HSE06 with spin–orbit coupling predicts that GaAs0.25Sb0.75/In0.0625Al0.9375As on In0.277Al0.723As(110) has an electron barrier from the first layer into the second of 0.124 eV, a hole barrier from the first layer into the second of 1.33 eV, a calculated first layer's gap of 0.469 eV and a calculated second layer's gap of 1.92 eV.

HSE06 with spin–orbit coupling gives InAs/In0.3125Al0.6875As0.4375Sb0.5625 on InP(001) an electron barrier from the first layer into the second of 1.17 eV, a hole barrier from the first layer into the second of -0.178 eV, a calculated first layer's gap of 0.319 eV and a calculated second layer's gap of 1.31 eV.